Calculated properties

When SrNi2Ga2 (101) (#139) (thickness t = 11.5 Å) is calculated with LDA, the density of states within about 0.2 eV of the Fermi level is 0.573 states/eV per atom.
When TiBi4 (101) (#124) (thickness t = 8.9 Å) is calculated with r2SCAN (remark: doubtful: the average over energy may be far from the value at the Fermi level itself, and can even change the other way), the density of states within about 0.2 eV of the Fermi level is 0.522 states/eV per atom.
When BaCrS2 (001) (#129) (thickness t = 9.0 Å) is calculated with TASK, the density of states within about 0.2 eV of the Fermi level is 0.100 states/eV per atom, the spin polarisation near the Fermi level is 100 % and the largest spin moment on one atom is 3.836 μB.
We ran PBEsol on Cs2NbCl4I2 (100) (#139) (thickness t = 15.4 Å) and found that its density of states within about 0.2 eV of the Fermi level is 1.198 states/eV per atom.
We ran r2SCAN on the (110) surface of PtCu2Al (F-43m) (8.4 Å film) (remark: doubtful) and found that its density of states within about 0.2 eV of the Fermi level is 0.280 states/eV per atom.
We ran HSE06 on Ti6C5 (110) (#12) (thickness t = 8.7 Å) and found that its density of states within about 0.2 eV of the Fermi level is 0.332 states/eV per atom.
When the (100) surface of V5Ru2 (C2/m) (9.3 Å film) is calculated with BEEF-vdW, the density of states within about 0.2 eV of the Fermi level is 1.107 states/eV per atom.
We ran MS0 on the (010) surface of Ta2Ti3C5 (Immm) (8.7 Å film) and found that its density of states within about 0.2 eV of the Fermi level is 0.218 states/eV per atom.
We ran WC on Au3Ag2Sn3 (10-11) (#193) (thickness t = 11.2 Å) and found that its density of states within about 0.2 eV of the Fermi level is 0.347 states/eV per atom.
We ran optB88-vdW on PdSn (10-10) (#194) (thickness t = 14.1 Å) and found that its density of states within about 0.2 eV of the Fermi level is 0.540 states/eV per atom.
We ran HSE06 on the (101) surface of Ta5W4Pt (P4/mmm) (12.7 Å film) and found that its density of states within about 0.2 eV of the Fermi level is 0.543 states/eV per atom.
We ran vdW-DF on LuAg4 (100) (#87) (thickness t = 9.9 Å) and found that its density of states within about 0.2 eV of the Fermi level is 0.483 states/eV per atom.